Calculated properties

compound  space group  case  method  surface energy [J/m2]
K2TeSe3  P21/c  (100) surface  r²SCAN+rVV10  0.17
BaAlBO<sub>4</sub>  C2  (001)-oriented surface  r²SCAN  0.95
Ta3SiC2  P63/mmc  (20-21) surface  r²SCAN  1.99
BaMg7Cd24Te32  Fmm2  (100) surface  r²SCAN  0.28
AgCu<sub>2</sub>AsTe<sub>4</sub>  I-42m  (001)-oriented surface  r²SCAN+rVV10  0.49
Mo<sub>3</sub>Al<sub>2</sub>N  P4<sub>1</sub>32  (310)-oriented surface  r²SCAN  1.95
SrMg<sub>9</sub>Ag<sub>3</sub>  C2/m  (010)-oriented surface  r²SCAN  0.81
Ba<sub>3</sub>CoN<sub>3</sub>  P6<sub>3</sub>/m  (20-21)-oriented surface  r²SCAN  0.57
Y<sub>3</sub>GaN<sub>2</sub>  P6<sub>3</sub>/mmc  (10-11)-oriented surface  r²SCAN  1.26
PdAu<sub>6</sub>  R-3m  (11-20)-oriented surface  r²SCAN  1.03
AgAsSe<sub>2</sub>  R-3m  (11-23)-oriented surface  r²SCAN  0.16
YHf<sub>2</sub>N<sub>3</sub>  P6<sub>3</sub>mc  (10-12)-oriented surface  r²SCAN  2.03
Ca3Cu2Al7  R-3m  (01-15) surface  r²SCAN  1.13
La2MgCo2  Cmmm  (010) surface  PBEsol  0.71
MoIn<sub>3</sub>Al<sub>8</sub>Sb<sub>12</sub>  P1  (32-3)-oriented surface  r²SCAN+rVV10  0.69
Mo<sub>4</sub>N<sub>3</sub>  Imm2  (110)-oriented surface  r²SCAN  2.55